DFT results

compound  space group  functional  volume [Å³ per atom]
B4As3N  P-43m  MACE-MPA-0 (machine-learned potential)  12.1
monoclinic intermetallic Ni3AuIn5Sn3  Cm, no. 8  HSE  20.6
monoclinic vanadium iron sulfide (VFe5S8)  Pm, no. 6  r²SCAN  15.5
monoclinic copper chromium selenide (Cu2CrSe4)  C2, no. 5  rev-vdW-DF2  21.2